{"formula": "B15PN16", "sg": "#186", "xc": "HSE06+D3", "calculated band gap [eV]": 3.78}
{"formula": "Be2SnSiAs4", "sg": "Pc", "case": "(010) surface", "xc": "r2SCAN", "specific surface energy [J/m²]": 0.81}
{"formula": "iridium silicide (Ir5Si4)", "sg": "#10", "xc": "r2SCAN", "volumetric mass density [g/cm³]": 13.17, "decomposition energy (negative if stable) [meV per atom]": 144, "energy of cohesion [eV atom⁻¹]": 6.59, "DOS at the Fermi level [per eV per atom]": 0.32}
{"formula": "Cs12SiTe3F10", "sg": "#229", "xc": "HSE06", "ΔE_f [eV atom⁻¹]": -2.37}
{"formula": "Cs2RbAl2AsSe3", "sg": "#62", "xc": "HSE06", "calculated band gap [eV]": 2.66}
{"formula": "Ta3W2Ni4 intermetallic", "sg": "#166", "xc": "r2SCAN", "net magnetization [μ_B/atom]": 0.00}
{"formula": "lanthanum gallium molybdenum oxide (La3Ga3Mo2O12)", "sg": "#230", "xc": "HSE06", "volume per atom [Å3/atom]": 13.3}
{"formula": "CaMg2Zr3N6", "sg": "Fddd", "case": "(120) surface", "xc": "r2SCAN", "specific surface energy [J/m²]": 1.36}
{"formula": "aluminum hafnium nitride (Al12Hf35N25)", "sg": "#12", "xc": "r2SCAN", "volume per atom [Å3/atom]": 13.7}
{"formula": "Ga7Se10", "sg": "I-4", "xc": "r²SCAN+rVV10", "volume per atom [Å3/atom]": 24.9}
{"formula": "Co2NbAl intermetallic", "sg": "#139", "case": "(1 1 4) surface plane", "xc": "r2SCAN", "WF [eV]": 4.46}
{"formula": "La3Bi5O8I4Cl4", "sg": "Cmm2", "xc": "r²SCAN+rVV10", "bulk modulus K [GPa]": 42}
{"formula": "Mg8AlSi7As16", "sg": "#81", "xc": "r2SCAN", "volume per atom [Å3/atom]": 23.6}
{"formula": "tin telluride (Sn2Te3)", "sg": "#166", "xc": "PBEsol", "ΔE_f [eV atom⁻¹]": -0.20}
{"formula": "calcium nickel oxide (CaNi4O8)", "sg": "#166", "xc": "r²SCAN+U+rVV10", "maximum atomic magnetic moment μ_max [Bohr magnetons]": 1.68, "saturation magnetisation μ_0M_s [T]": 0.00, "energy gain of the FM state over the most stable alternative spin configuration [meV per magnetic atom]": -3}
{"formula": "silver molybdenum oxide (Ag2MoO5)", "sg": "#2", "case": "element: O, face: (0 1 0)", "xc": "r²SCAN+U", "E_f(V_O) at the surface [eV]": -0.29}
{"formula": "Rb12Zn17GeS24", "sg": "C2", "xc": "r2SCAN", "volumetric mass density [g/cm³]": 3.75, "decomposition energy (negative if stable) [meV per atom]": 31, "energy of cohesion [eV atom⁻¹]": 3.13}
{"formula": "cobalt copper zinc antimonide (CoCuZn2Sb2)", "sg": "#122", "xc": "r²SCAN+rVV10", "bulk modulus K [GPa]": 107}
{"formula": "K4Mg3AlTe4SCl3", "sg": "P1", "xc": "r2SCAN", "net magnetization [μ_B/atom]": 0.00}
{"formula": "Cu(NO3)2 (0 0 1)", "sg": "#88", "xc": "r²SCAN+U+rVV10", "specific surface energy [J/m²]": 0.10}
{"formula": "Co19Si8B4 (1 1 -2)", "sg": "#5", "xc": "r2SCAN", "specific surface energy [J/m²]": 2.31}
{"formula": "Zn2InNbN4", "sg": "Pm", "case": "(11-1) surface", "xc": "r²SCAN+rVV10", "specific surface energy [J/m²]": 1.36}
{"formula": "brookite (TiO2)", "xc": "r2SCAN", "weighted surface energy of the Wulff shape [J/m²]": 0.98, "proportion of the equilibrium particle surface occupied by the dominant facet type [%]": 36, "equilibrium morphology flatness": 1.01, "crystal elongation from the Wulff construction": 1.2, "sphericity (Wulff construction)": 0.94, "energy of formation for a particle 5 nanometres in size [eV atom⁻¹]": -3.238, "observed": "mean surface energy 1 J/m² (brookite, calorimetry)"}
{"formula": "CoHPO3·H2O", "sg": "#1", "xc": "r²SCAN+U+rVV10", "volumetric mass density [g/cm³]": 2.50, "decomposition energy (negative if stable) [meV per atom]": 71}